First-principles data

r2SCAN with half a core hole run on amorphous InGaZnO4 with a low mass density of 4.75 g cm⁻³, O atom (neighbours Ga at 1.82 Å (which has 4 O), In at 2.08 Å (5 O), In at 2.18 Å (5 O)), defect-free, quenched sample 1, 1 eV broadening, energy scale calibrated to ZnO's measured peak (remark: not checked against measurements; a learned potential made the glass) finished: O K-edge XANES peak height (absolute cross section, peak 1 of 3) = 0.96 Mb, O K-edge absorption cross section at the 2nd of 3 peaks = 0.84 Mb, absolute height of the 3rd of 3 oxygen K-edge absorption peaks = 0.68 Mb
r2SCAN+rVV10 run on freestanding (001)-oriented HfO2 thin film 4 cation layers thick, cut from the ferroelectric orthorhombic Pca2_1 phase, polar axis c, with 1 × (OH⁻ added on the positive face and H⁺ added on the negative face) per 26 Å² cell (remark: not checked against measurements) finished: layer-averaged bond length for cation layer 1 (layer 1 at the positive polar face) = 2.077 Å, layer-averaged bond length for cation layer 2 (layer 1 at the positive polar face) = 2.133 Å, layer-averaged bond length for cation layer 3 (layer 1 at the positive polar face) = 2.130 Å, layer-averaged bond length for cation layer 4 (layer 1 at the positive polar face) = 2.095 Å
r2SCAN+rVV10 run on adsorbed H2S on bare Ni(100), coverage 1.04 per nm², intact (remark: this method missed its lab check; at best metastable, as a reacted form is lower in r2SCAN+rVV10) finished: binding energy to the surface (negative if bound) = -1.33 eV
ωB97M-V//ωB97X-D3(BJ) run on Br⁻ + CdBr dissociation channel of isolated CdBr2⁻ (remark: not checked against measurements) finished: ΔE_diss(0 K) = 1.74 eV
PBEsol run on (113) twin boundary of NiSi in its MnP-type structure (remark: not checked against measurements) finished: specific grain boundary energy = 0.996 J m-2
HSE06 on r2SCAN+rVV10 geometries run on antipolar orthorhombic HfO2 (Pbca) with 6.25 cat.% Gd, 6.25 cat.% Sc and charge-compensating oxygen vacancies (3.12% of O sites), stress-free, one quasi-random Hf28Gd2Sc2O62 cell (remark: not checked against measurements; 4f levels left out) finished: highest occupied energy level vs. that of the polar Pca2_1 polymorph, aligned on the anions = -0.11 eV, ΔE_CBM vs polar Pca21 phase (anion alignment) = 0.34 eV
r2SCAN with HSE06 band edges run on paratellurite (tellurium dioxide), Cl interstitial, with the pure elements as reservoirs (remark: a lower state may be missing; not checked against measurements) finished: formation energy with the Fermi level at midgap = 1.93 eV, favored charge state for the Fermi level at the gap center = -1 e
PBEsol run on La-doped monoclinic Hf0.5Zr0.5O2 (P21/c) with La on 12.5% of cation sites and charge-compensating vacancies on 3.12% of O sites, clamped to the polar phase's (001) plane at +2% biaxial strain, in its own lowest orientation, one quasi-random Hf14Zr14La4O62 cell (remark: not checked against measurements) finished: pseudocubic lattice parameter, shortest axis = 5.199 Å, intermediate pseudocubic lattice constant = 5.208 Å, largest of the three pseudocubic cell lengths = 5.384 Å